Simulation summary

At the SCAN level, NbS4Sn (space group C2/m, no. 12) shows a computed energy gap of 0.00 eV.